Simulation summary

At the HSE06 on r²SCAN+rVV10 geometries level, a substrate-free ZrO₂ film 6 cation layers thick, cut parallel to the (110) plane of the tetragonal P42/nmc crystal (Miller indices referred to a 3.6 × 3.6 × 5.2 Å cell, 1 HCl adsorbed per 26 Å² surface cell on each side) (remark: not checked against measurements; the bare film is only metastable; it may have no barrier to the lower form; only metastable) shows an energy change from the bare film (per HCl taken up, negative if favorable) of -1.613 eV.